Simulation summary

Compound  Space group  System  Functional  Remark  Result
amorphous InGaZnO4 with 6.9 OH per nm²  -  band of the antisymmetric W-O stretch of O bonded to Ga and W (mixed with the Ga-O stretch of O bonded to Ga and W; one mode per cell) at the reacting site after the step O-H* + O-WF5* → (O)2WF4* + HF (earlier: WF6 binds at O-H and loses F as HF), 1.2 nm² cell  rev-vdW-DF2  such values missed their lab check in r2SCAN+rVV10; one small patch, and a learned potential made the glass; the product may have lower forms  band position (harmonic approximation) 777 cm-1
amorphous oxide with a metal composition of In:Ga:Zn = 1:1:2  -  Zn atom (bonded to 4 O; 2.47 Å from the defect) at interstitial H (charge -1; as a hydroxyl; nearest metals Zn at 2.5 Å, Zn at 2.6 Å, Zn at 2.6 Å, Zn at 2.6 Å and In at 2.7 Å)  r2SCAN meta-GGA  not checked against measurements; a learned potential made the glass; it may ionize in a larger cell; metals trap two of the electrons, and in HSE06 such forms are almost never as stable as charge +1; includes a lasting rearrangement of the glass; without the cell's charged background, about 0.2 eV higher per unit of positive charge; with the core hole its sign may differ  initial-state Zn 1s core-level shift (CLS) from the mean Zn binding energy in the defect-free film -0.47 eV; initial-state Zn 1s core-level binding energy shift relative to the same atom in the defect-free structure -0.76 eV
gaseous TaCl4(NMe2)  -  name: tetrachloro(dimethylamido)tantalum  binary-encounter-Bethe (BEB) theory on G0W0 levels//ωB97X-D3(BJ)  not checked against measurements  total electron-impact ionization cross section Q_ion(100 eV) 25.5 Å²; total electron-impact ionization cross section Q_ion(200 eV) 19.8 Å²; total electron-impact ionization cross section Q_ion(500 eV) 11.5 Å²; total electron-impact ionization cross section Q_ion(1000 eV) 6.89 Å²
unsupported (0001) nanosheet of 6 cation layers taken from the wurtzite polymorph of GaN (P6_3mc)  -  2×2 surface unit cell (35 Å²) with 2 each of OH⁻ and H⁺ adsorbed on the positive and negative sides, respectively  PBEsol on r²SCAN+rVV10 geometries  not checked against measurements; unsure, as the film's gap is nearly or fully closed in r2SCAN+rVV10; includes the effect of the field from its faces' net charge  slab energy in excess of the bulk crystal and free H2O at 0 K, divided by the total area of both surfaces 1.008 J/m²; E − E(bulk P63mc wurtzite + free H2O) at 0 K 184.2 meV per cation; E_ads per charge pair put on the faces of the bare film by taking up H2O (negative if favourable) -4.554 eV
W(110) with 0.9 F per nm² on its terrace  -  etch step *WOF + *F → WOF2(g) (the W is an adatom, and takes F from the terrace), 1.13 nm² cell  rev-vdW-DF2//r²SCAN+rVV10  not checked against measurements; a structure isn't fully relaxed; its electronic state is in doubt; the open-shell product is less sure  product desorption energy 4.60 eV
Ge (Fd-3m) with V on 0.781% of the Ge sites (3.4×10²⁰ cm⁻³)  -  periodic array of neutral dopants, at the undoped r2SCAN lattice, no spin-orbit coupling, conduction band edge taken at L  TASK on r²SCAN geometries  not checked against measurements  Fermi energy below the valence band edge for jellium doping of the pure host to the same hole density 0.235 eV
hafnon (HfSiO4)  -  nickel-for-hafnium substitution (NiHf), ground-state configuration in each charge state  DD-r²SCAN  not checked against measurements  ε(0/-) − Ev 1.72 eV; d(ET − EV)/dp, 0/-1 level -31 meV/GPa; pressure coefficient of EC − ε(0/-1) 55 meV/GPa
fluorinated m-ZrO2(-111) with 18.0 F/nm²  -  ligand transfer F* + AlCl2(CH3) → Cl* + AlFCl(CH3), which hands Cl to a top Zr atom (originally bonded to 5 F and 3 O), 1.33 nm² surface cell  r²SCAN+rVV10  this method missed its lab check on barriers; a higher saddle may lie on the way; a more strongly bound state lies off this path; the barrier may be largely the molecule's release from another site; the starting site has a lower form; the surface is metastable, as it has a lower form  maximum energy climb along the path through desorption, from any state to a later one 1.63 eV
3C-SiC (F-43m) with Tl on 6.25% of the Si sites (3.0×10²¹ cm⁻³)  -  periodic array of neutral dopants, at the undoped r2SCAN lattice, no spin-orbit coupling  HSE06 on r²SCAN geometries  not checked against measurements  calculated forbidden energy gap of the dopant-free host 2.223 eV
β-Ga2O3  C2/m  Li on Ga's site next to N on O's site, charge +2, spin 1/2, on the Ga site with 4 O at a mean 1.84 Å and the O site with 3 Ga at a mean 1.87 Å, about C1 symmetry, nucleus: Ga with 3 O at 1.80 to 1.86 Å and 1 N at 2.06 Å, 2.06 Å from the atom with the most spin  DD-PBE0 on HSE06 geometries  -  CQ(⁶⁹Ga) 64.0 MHz; net spin within the atom's Voronoi cell 0.006 electrons
Ta2N  P-3m1, No. 164  free-standing (0001) slab, 2.94 nm thick,, 18 atomic layers thick, terminated on each side by Ta 1.26 Å above the next N plane before relaxation, current in the [1-100] direction at 300 K  RPBE on rescaled r²SCAN geometries  not checked against measurements  ballistic conductance per unit width at E − EF = -0.2 eV 21.5 G₀/nm; ballistic conductance per unit width at E − EF = -0.1 eV 19.3 G₀/nm; ballistic conductance per unit width at E − EF = +0.1 eV 21.0 G₀/nm; ballistic conductance per unit width at E − EF = +0.2 eV 21.9 G₀/nm
amorphous oxide with a metal composition of In:Ga:Zn = 2:1:3  -  O atom (bonded to 1 Ga and 3 Zn; 3.88 Å from the defect) at interstitial H (charge -1; as a hydroxyl; nearest metals Zn at 2.4 Å, Zn at 2.5 Å, Ga at 2.5 Å, In at 2.8 Å and Ga at 3.0 Å)  r2SCAN meta-GGA  not checked against measurements; a learned potential made the glass; metals trap two of the electrons, and in HSE06 such forms are almost never as stable as charge +1; includes a lasting rearrangement of the glass; without the cell's charged background, about 0.2 eV higher per unit of positive charge; with the core hole its sign may differ  initial-state O 1s core-level shift (CLS) from the mean O binding energy in the defect-free film 0.47 eV; initial-state O 1s core-level binding energy shift relative to the same atom in the defect-free structure -0.04 eV
amorphous ternary oxide containing indium and gallium in a mole ratio of 1 to 5  -  Ga atom (bonded to 4 O; 3.64 Å from the defect) at an O vacancy holding one H (charge +1; as H on metal; the missing O was bonded to 1 In and 2 Ga; nearest metals Ga at 1.9 Å, Ga at 2.1 Å, In at 2.2 Å, Ga at 3.6 Å and Ga at 3.6 Å)  r2SCAN meta-GGA  not checked against measurements; a learned potential made the glass; without the cell's charged background, about 0.2 eV higher per unit of positive charge; with the core hole its sign may differ  initial-state Ga 1s core-level shift (CLS) from the mean Ga binding energy in the defect-free film -0.17 eV; initial-state Ga 1s core-level binding energy shift relative to the same atom in the defect-free structure 0.08 eV
fluorinated wurtzite ZnO(10-10) with 11.9 F/nm²  -  ligand transfer F* + SiF2Cl2 → Cl* + SiF3Cl, which hands Cl to a top Zn atom (originally bonded to 4 F and 1 O), 1.34 nm² surface cell  ωB97M-V//r²SCAN+rVV10  not checked against measurements; the surface is metastable, as it has a lower form  pre-reaction adsorption energy, negative for a bound state -0.47 eV; ΔE (separated reactants → separated products) -1.07 eV; E(adsorbed products) − E(separated reactants) -1.49 eV; product desorption energy 0.42 eV
Ti  P6_3/mmc, No. 194  solute Ca atoms  RPBE on r²SCAN geometries  the same calculation in r2SCAN missed its lab check on differences between solutes; this route is in doubt  equilibrium vacancy-mechanism diffusion activation energy Q, measured from its lowest-energy site 2.35 eV
the aqueous oxidation of the Si-Si bond of Si(OH)3-Si(SiH3)(GeH3)2 (a cluster model of SiGe) by peracetic acid  -  3 further explicit waters, etchant at 1 mol/L, multistep oxidation  ωB97M-V/SMD//B3LYP-D4  this method missed its lab check  contribution of the gas-phase electronic energy to Δ‡G at T = 25 °C 3.8 kJ mol⁻¹; implicit solvation contribution to the free energy barrier at 25 °C 1.5 kJ mol⁻¹; zero-point energy contribution to the Gibbs free energy of activation at 25 °C 3.2 kJ mol⁻¹; thermal enthalpy term in the activation free energy at 25 °C -3.6 kJ mol⁻¹; −TΔ‡S (25 °C) 65.7 kJ mol⁻¹
dissociation of adsorbed SiBrCl into SiCl* and Br* on Si-terminated Mo5Si3(110)  -  -  harmonic transition-state theory on r²SCAN+rVV10//rev-vdW-DF2  the same calculation in rev-vdW-DF2 missed its lab check on barriers  log₁₀ of the forward rate constant kf (s⁻¹) at 200 °C 5.9; log₁₀ of the forward rate constant kf (s⁻¹) at 300 °C 7.1; log₁₀ of the forward rate constant kf (s⁻¹) at 400 °C 7.9; log10 of the backward rate constant in site⁻¹ s⁻¹ at 300 °C and unit coverages 2.7
Ag on Ta's site in amorphous Ni50Ta50  -  mean over sites  r2SCAN meta-GGA  not checked against measurements; a learned potential made the glass; only 2 sites gave a value; sites were chosen for an easy hop of the host's atom  Eb(solute–V_Ta), neighbouring pair, positive for attraction 0.14 eV; barrier to jump into a neighbouring Ta vacancy 0.18 eV
4H-SiC  -  nitrogen–titanium complex (N_i–Ti_Si), ground-state configuration in each charge state  HSE06 hybrid DFT  the spin is unsure; not checked against measurements  relaxation volume in charge state +1 with the Fermi level at the valence band maximum 13.7 Å³; relaxation volume of the defect with charge +1, electron chemical potential at the CBM 14.0 Å³; ∂E^f/∂ε_biax, (001) plane, tensile ε > 0, q = +1, EF = VBM -234 meV/%; lowest slope of formation energy vs. tensile strain among defect orientations, uniaxial stress along [100], charge +1, Fermi level at the valence band maximum -100 meV/%; max ∂E_form/∂ε for [100] uniaxial stress, tension positive, maximum taken over orientations, charge state q = +1, εF = VBM -79 meV/%
CH2F2 adsorbed on Rh(100)  -  -  detailed balance with unit sticking on optB88-vdW//rev-vdW-DF2  the same calculation in rev-vdW-DF2 missed its lab check on binding energies  log10 k_des (s⁻¹) at 200 °C 12.2; log10 k_des (s⁻¹) at 300 °C 12.5; log10 k_des (s⁻¹) at 400 °C 12.7
short-circuited Pt/o-Hf0.5Zr0.5O2/Pt heterostructure (polar Pca2_1 phase, all layers (111)-oriented)  -  6 cation planes thick, ordered alloy, fcc Pt strained to fit the film, abrupt single-domain model, polarization counted from cubic fluorite, with 1/2 O added for each outermost cation at its top interface, polarized toward the top interface  LDA on r²SCAN+rVV10 geometries  the same calculation in HSE06 missed its lab check; an electrode reconstructed; the film became distorted at an interface  n-type SBH (polarization away from the interface) 2.27 eV; electron injection barrier at the electrode to which the polarization points 3.11 eV; hole injection barrier at the electrode from which the polarization points away 1.75 eV; hole injection barrier at the electrode to which the polarization points 0.90 eV
aqueous conversion of [Nb(C6H4O2)(C6H5O2)(OH)2(H2O)] (distorted octahedral, singlet, ligand bound by 3 phenolic O, protonated at phenolic O) to [Nb(C6H4O2)2(OH)(H2O)2] (pentagonal bipyramidal, singlet, ligand bound by 4 phenolic O)  -  balanced by liquid water; ligand, in any protonation state: catecholate  ωB97M-V/SMD//B3LYP-D4 with no outer waters  not checked against measurements  ΔG°(25 °C) 6.8 kJ mol⁻¹
anatase TiO2  -  yttrium–yttrium complex (YTi–YTi), charge -1, spin 1/2, about C1 symmetry, nucleus: Ti with 6 O at 1.84 to 2.05 Å, 2.05 Å from the atom with the most spin  r²SCAN on HSE06 geometries  in a test radical the isotropic part was over 25% off the all-electron value  isotropic part of the ⁴⁷Ti hyperfine tensor 5.18 MHz; ⁴⁷Ti anisotropic hyperfine coupling b (A∥ = a + 2b) -0.23 MHz
reaction of H2SO4 with SiF3–OSiH3 (model compound for SiO2) that cleaves the Si–O linkage in aqueous solution  -  reactants plus 3 explicit H2O, preformed etchant complex conc. 1 M, associative mechanism  ωB97M-V/SMD//B3LYP-D4  this method missed its lab check  Gibbs free energy of the first transition state (Si-O bond formation) relative to the separated reactants at 25 °C 37.3 kJ mol⁻¹; G(first intermediate, adduct) − G(separated reactants) at 25 °C 35.9 kJ mol⁻¹
ZnSe  -  lead-for-zinc substitution (PbZn), each chemical potential set to the energy per atom of the pure element  HSE06 hybrid DFT  not checked against measurements  formation energy with the Fermi level at midgap 2.15 eV; favoured charge state with the Fermi energy at the middle of the band gap 0.00 e; E_form at the VBM (q = +2) 0.70 eV; E_form at the VBM (q = +1) 1.17 eV; E_form at the VBM (q = 0) 2.15 eV
amorphous ZrB2 with one Zr atom replaced by Sn  -  avg. over sites  r2SCAN meta-GGA  a learned potential made the glass  Bader charge on the Sn atom 0.38 e; VB(Sn) 18.6 Å³; magnetic moment on Sn 0 μB; shortest Sn–X distance (X = any atom) 2.40 Å
Au on Si's site near the interface of Si4O5N2 on Si(001)  -  3.4 Å into the Si from interface 1  TASK  one site in one model; one charge is only metastable  (+1/0) charge transition level above the Si VBM -0.10 eV; (-1/-2) charge transition level above the Si VBM 1.15 eV
the aqueous equilibrium [Hf(OH)4(H2O)2] + C8H6O4 ⇌ [Hf(C8H4O4)(OH)2(H2O)3] + H2O  -  ligand, in any protonation state: phthalate  PBE0-D3(BJ)/SMD//B3LYP-D4 with no outer waters  not checked against measurements, and ωB97M-V/SMD's mean absolute error on binding constants is 9.3 log units  decimal logarithm of the equilibrium constant K at 25 °C 7.0
reaction 103/5 CuAl(s) + Cu(hfac)(vtms)(g) → 12/5 Cu9Al4(s) + 2/3 Al2O3(s) + 23/12 Al4C3(s) + 2 AlF3(s) + SiC(s) + 13/4 CH4(g)  -  hfac: hexafluoroacetylacetonate, vtms: vinyltrimethylsilane, SiC5H12  r²SCAN+rVV10//rev-vdW-DF2  this method missed its lab check, putting depositions too far uphill  reaction energy without zero-point or thermal corrections -28.18 eV; free energy change of the reaction at 200 °C, 1 bar of each gas -28.76 eV; free energy change of the reaction at 300 °C, 1 bar of each gas -28.81 eV; free energy change of the reaction at 400 °C, 1 bar of each gas -28.87 eV
Mg substituting for Al at the Σ5 (310)[001] symmetric tilt grain boundary in θ-CuAl2  -  solute concentration per unit boundary area: 1.1 nm⁻²  r2SCAN meta-GGA  not checked against measurements; may include another fault beside the boundary  E_seg (best site, relative to the matching site in bulk CuAl2, negative if bound) -0.41 eV
reaction SiI2OCH(CH3)2* → CH3CH(CH3)O* + SiI2* on Si/Ti-terminated C54-TiSi2(131) (axes a < b < c)  -  -  RPBE//rev-vdW-DF2  further bonds break past the saddle  activation energy from the adsorbed reactant 0.46 eV
bare Al(111) surface  -  ordered monolayer of the amine C10H6F17N (R-NH2 → RNH2*, R = 1H,1H,2H,2H-perfluorodecyl), grafting density 2.42 molecules/nm², 1 per simulation cell  rev-vdW-DF2  not checked against measurements  work function of the bare surface 4.27 eV